DFT results

Formula	System	Method	Remark	Result
breakdown of CHOH already adsorbed on rhodium (100) into CH* and OH*	-	optB88-vdW//rev-vdW-DF2	not checked against measurements	energy change of the surface reaction, each species adsorbed on its own -0.88 eV
phosphosilicate glass with one P to eight Si (modelled as Si32P4O74)	reaction Si-O + H2S → Si-SH + H-O of one molecule with one Si-O bond, at one 1.63 Å bond picked for a low transition state, with the attacked Si bonded to 4 O, and the leaving O to 2 Si at an angle of 127° to the bond	rev-vdW-DF2 on r2SCAN+rVV10 geometries	the same calculation in r2SCAN+rVV10 missed its lab check on reaction energies; the glass is a bond-switching model	reaction energy relative to the gas-phase molecule and the pristine glass (negative = exothermic) 0.58 eV
bare In0.5Ga0.5As(110)	etch step *Ga + *AsH2 + HBr(g) → *Ga-Br + AsH3(g) (HBr turning AsH2 into AsH3, with its Br going to Ga; once the site has reacted with 2 HBr), 1.46 nm² cell	RPBE//r2SCAN+rVV10	not checked against measurements; other bonds change too; the alloy is an ordered stand-in	reaction energy E_rxn (separated reactants to separated products, best of the sites sampled) -1.08 eV
dissociation of adsorbed Ni(C2H5)Cl into adsorbed NiCl and C2H5 on the Al-terminated Ni2Al3(10-11) surface	-	rev-vdW-DF2	this method puts whole depositions too far uphill	energy change of the surface reaction, each species adsorbed on its own -0.37 eV